DFT results

| Compound | Space group | Functional | Remark | ΔE_mix vs. Immm Mg₅Ag₆Pb and Immm Mg₅Ag₆Cd [meV per atom] |
|---|---|---|---|---|
| Mg10Ag12CdPb | C2/m | SG4 | doubtful: it includes the strain energy of another functional's geometry | 0.681 |